First-principles data

r²SCAN on HSE06 geometries gives interstitial oxygen (O(i)) in β-gallium sesquioxide (charge +1, spin 1/2, about C1 symmetry) a net unpaired spin on all gallium atoms combined of -0.01 electrons and a net unpaired spin on all oxygen atoms combined of 1.01 electrons.
DD-PBE0 on HSE06 geometries predicts that Tc on Ga's site in InGaZnO4 [P2/m] (Ga and Zn ordered in rows, charge +2, spin 1, about Cs symmetry) has a net unpaired spin on all gallium atoms combined of 0.01 electrons, a net unpaired spin on all indium atoms combined of 0.01 electrons, a net unpaired spin on all oxygen atoms combined of 0.49 electrons, a net unpaired spin on all technetium atoms combined of 1.49 electrons and a net unpaired spin on all zinc atoms combined of 0.01 electrons.
PBEsol on HSE06 geometries predicts that the vacancy-hydrogen pair (V(Ga)–H(i)) in wurtzite gallium mononitride [#186] (charge +1, spin 3/2, about Cs symmetry) (remark: a state with opposed spins is lower; the ground state is unsure) has a net unpaired spin on all gallium atoms combined of 0.01 electrons, a net unpaired spin on all hydrogen atoms combined of 0.02 electrons and a net unpaired spin on all nitrogen atoms combined of 2.96 electrons.